Calculated properties

Formula & Symmetry & System & Theory & Result \\
\hline
NiMoAlB2 & C2/m & - & SOGGA & average volume per atom 10.3 Å^3/atom \\
MnIrPtGa & I-4m2 & cobalt on the iridium site, 1-in-8 replacement & PBEsol & density of states N(E) averaged over approximately EF ± 0.4 eV 0.359 states/eV per atom; cell spin magnetic moment 0.000 Bohr magnetons; maximum site-projected spin moment 3.451 Bohr magnetons \\